Simulation summary

At the PET-OMat-S (machine-learned potential) level, rhombohedral CuFeO6Sb2 (space group R3) shows an elastic constant C44 of 30.15 GPa, a Poisson's ratio (Hill average) of 0.223, a longitudinal speed of sound in a polycrystal of 4.572 km/s, a transverse speed of sound in a polycrystal of 2.731 km/s and an elastic Debye temperature of 372.8 K.
At the HSE03 level, a two-dimensional (2D) nanosheet of BrFPb (cell parameters taken from PbFI) shows an electron affinity of 4.0 eV.